Calculated properties

substitutional Cl at the O site in amorphous Ga<sub>2</sub>O<sub>3</sub>, O site, originally CN = 3 with r(O–Ga) = 1.86, 1.86, 1.91 Å, E<sub>C</sub> − E<sub>F</sub> = 0, w.r.t. ½Cl<sub>2</sub> and ½O<sub>2</sub> by HSE06 (relaxed in HSE06) (remark: a learned potential made the glass; not checked against measurements; one site in one model) -> formation energy in charge state +1 3.81 eV
Ru(C2H5) adsorbed on Ru(10-15) by rev-vdW-DF2 (remark: this method missed its lab check) -> energy of formation from Ru(s), CH<sub>4</sub>(g) and H<sub>2</sub>(g) 0.80 eV
self-trapped holes (a peroxide at charge +2) in amorphous In-Ga oxide (In:Ga = 1:2), on atoms within a few Å of an O site at the top of the valence band, originally bonded to Ga at 1.95 Å, In at 2.14 Å, In at 2.23 Å, Fermi level at the conduction band minimum, against the perfect film by DD-PBE0 (remark: a learned potential made the glass; not checked against measurements, and a related check on crystals missed; one site in one model) -> formation energy in charge state +2 3.87 eV
interstitial hydrogen in amorphous gallium zinc oxide (Ga:Zn = 2:1), mean over 13 sites with 1 Ga + 1 Zn around the site, Fermi level at the conduction band minimum, against ½H2 by HSE06 (remark: a learned potential made the glass; not checked against measurements) -> formation energy E<sub>f</sub> of the -1 charge state (-1 state restricted to the hydride) 0.59 eV
self-trapped holes (a peroxide at charge +2) in amorphous InGaZnO4 of low density (5.24 g/cm³), on atoms within a few Å of an O site at the top of the valence band, originally bonded to Ga at 1.81 Å, Zn at 1.93 Å, Zn at 1.95 Å, Fermi level at the conduction band minimum, against the perfect film by HISS (remark: a learned potential made the glass; not checked against measurements, and a related check on crystals missed; one site in one model) -> formation energy in charge state +2 4.96 eV
interstitial oxygen in amorphous indium zinc oxide (In:Zn = 1:3), at a site where it rests at charge 0 as a peroxide ion, with O bonded to Zn at 1.98 Å, In at 2.18 Å, and O bonded to Zn at 1.94 Å, Zn at 2.08 Å, In at 2.27 Å, Fermi level at the conduction band minimum, against ½O2 by HISS (remark: a learned potential made the glass; not checked against measurements, and a related check on crystals missed; one site in one model; includes a lasting rearrangement of the glass) -> formation energy in charge state 0 0.82 eV
O<sub>2</sub> as a molecular interstitial in an amorphous oxide with cation composition In:Zn = 1:1, at a site beside a void where it rests at charge -1 as a superoxide ion, with O bonded to Zn at 1.99 Å, Zn at 2.09 Å, and O bonded to Zn at 2.32 Å, In at 2.41 Å, Fermi level at the conduction band minimum, against O2 gas by HSE06 (relaxed in HSE06) (remark: a learned potential made the glass; not checked against measurements, and a related check on crystals missed; without dispersion; one site in one model; includes a lasting rearrangement of the glass) -> formation energy in charge state -2 0.45 eV
Ir(CH<sub>2</sub>CHCH<sub>2</sub>)(CO)<sub>2</sub> adsorbed on the Ir (211) facet by optB88-vdW//rev-vdW-DF2 (remark: the same calculation in rev-vdW-DF2 missed its lab check) -> ΔE<sub>form</sub> (ref. Ir(s), CH<sub>4</sub>(g), H<sub>2</sub>O(g), H<sub>2</sub>(g)) 2.88 eV
fluorine incorporated in place of oxygen in an amorphous oxide of In, Ga and Zn in the atomic ratio 2:1:1, O site originally coordinated by two Ga (1.83, 1.84 Å) and one Zn (2.03 Å), Fermi level at the CBM, referenced to ½F<sub>2</sub> and ½O<sub>2</sub> by DD-PBE0 (remark: a learned potential made the glass; not checked against measurements; one site in one model; includes a lasting rearrangement of the glass) -> formation energy in charge state -1 0.45 eV
chlorine incorporated in place of oxygen in an amorphous oxide of In, Ga and Zn in the atomic ratio 1:1:4, parent site O, CN = 3: Ga 1.82 Å, Zn 1.90 Å, Zn 1.94 Å, Fermi level: CBM, references: ½Cl<sub>2</sub>, ½O<sub>2</sub> by DD-PBE0 (remark: a learned potential made the glass; not checked against measurements; one site in one model) -> formation energy in charge state +1 2.04 eV, formation energy in charge state -1 1.99 eV
Si-terminated PtSi(011) with adsorbed cyclo[C(CH<sub>3</sub>)(Si)CHCHCHCH] (axes b < a < c) by rev-vdW-DF2 (remark: this method missed its lab check) -> formation energy (gas-phase references: CH<sub>4</sub>, SiH<sub>4</sub>, H<sub>2</sub>) 5.05 eV
interstitial chlorine in amorphous indium gallium oxide (In:Ga = 3:1), site where the -1 charge state is a chloride anion, Cl coordinated to three In atoms at 2.54, 2.60 and 2.90 Å, E<sub>F</sub> at the conduction band edge, with respect to 1/2 Cl<sub>2</sub> by HSE06 (relaxed in HSE06) (remark: a learned potential made the glass; not checked against measurements; one site in one model) -> formation energy in charge state -1 0.31 eV